Calculated properties

crystal & system & theory & remark & binding energy relative to 2 separated H interstitials 4.5 Å deep in amorphous Al2O3 (positive for binding), with the Fermi level at the a-InGaZn4O7 VBM [eV] & binding energy, positive = bound, referenced to 2 separate H interstitial atoms 4.5 Å into the amorphous Al2O3, at EF = E_mid(a-InGaZn4O7) [eV] & binding energy (positive if bound) relative to 2 separate atoms of interstitial H 4.5 Å into the amorphous Al2O3, Fermi level at the CBM of amorphous InGaZn4O7 [eV] \\
\hline
an O vacancy with added 2 H near the interface of amorphous Al2O3 on amorphous InGaZn4O7 & 1.9 Å into the amorphous Al2O3 from interface 1 & r²SCAN & one site in one model; a lower structure may be missing; the passivant doesn't stay bonded at the defect; its depth differs with its charge; not checked against measurements & -1.52 & -1.52 & -1.52 \\